With r2SCAN, we obtain for K₂Zn₂Be₃F₁₂ (space group P2₁3) an electron effective mass for density of states calculations of 0.60 m_e, an effective density of states for electrons at room temperature of 1.2e+19 cm⁻³, an energy distance from the lowest conduction band to the next of 1.24 eV, a hole mass of 6.7 m_e, a hole density-of-states effective mass of 14 m_e and a valence band effective density of states N_v at room temperature of 1.3e+21 cm⁻³.
Calculations on Cm₂H₄Se (space group R3̄m) with r2SCAN yield an electron effective mass for density of states calculations of 6.2 m_e, an effective density of states for electrons at room temperature of 3.9e+20 cm⁻³, an energy of the next same-spin conduction band above the lowest conduction band of 0.26 eV, a hole mass of 0.44 m_e, a hole density-of-states effective mass of 0.86 m_e and a valence band effective density of states N_v at room temperature of 2e+19 cm⁻³.
With r2SCAN+rVV10, we obtain for FrRbAt₂ (space group R3̄m) an electron effective mass for density of states calculations of 0.28 m_e, an effective density of states for electrons at room temperature of 3.7e+18 cm⁻³, an energy distance from the lowest conduction band to the next of 1.98 eV, a hole mass of 2.3 m_e, a hole density-of-states effective mass of 3.9 m_e and a valence band effective density of states N_v at room temperature of 2e+20 cm⁻³.
Calculations on K₃ThCl₇ (space group Cm) with r2SCAN+rVV10 yield an electron effective mass for density of states calculations of 17 m_e, an effective density of states for electrons at room temperature of 1.8e+21 cm⁻³, an energy distance from the lowest conduction band to the next of 0.09 eV, a hole mass of 3.2 m_e, a hole density-of-states effective mass of 3.6 m_e and a valence band effective density of states N_v at room temperature of 1.7e+20 cm⁻³.
With r2SCAN, we obtain for RbInF4·2H2O (space group C2/c) an electron effective mass for density of states calculations of 0.57 m_e, an effective density of states for electrons at room temperature of 1.1e+19 cm⁻³, an energy distance from the lowest conduction band to the next of 1.93 eV, a hole mass of 8.8 m_e, a hole density-of-states effective mass of 6.8 m_e and a valence band effective density of states N_v at room temperature of 4.5e+20 cm⁻³.
Calculations on YInSe₃ (space group P2₁/m) with r2SCAN+rVV10 yield an electron effective mass for density of states calculations of 0.90 m_e, an effective density of states for electrons at room temperature of 2.2e+19 cm⁻³, an energy distance from the lowest conduction band to the next of 0.14 eV, a hole mass of 0.56 m_e, a hole density-of-states effective mass of 2.9 m_e and a valence band effective density of states N_v at room temperature of 1.2e+20 cm⁻³.
Calculations on LaRhO₃ (lanthanum rhodium oxide) (space group Imma) with r2SCAN yield an electron effective mass for density of states calculations of 4.1 m_e, an effective density of states for electrons at room temperature of 2.1e+20 cm⁻³, an energy distance from the lowest conduction band to the next of 0.13 eV, a hole mass of 2.2 m_e, a hole density-of-states effective mass of 4.1 m_e and a valence band effective density of states N_v at room temperature of 2.1e+20 cm⁻³.
With r2SCAN, we obtain for PbReO₄I (space group Pmn2₁) an electron effective mass for density of states calculations of 4.6 m_e, an effective density of states for electrons at room temperature of 2.5e+20 cm⁻³, an energy distance from the lowest conduction band to the next of 0.00 eV, a hole mass of 0.73 m_e, a hole density-of-states effective mass of 6.4 m_e and a valence band effective density of states N_v at room temperature of 4.1e+20 cm⁻³.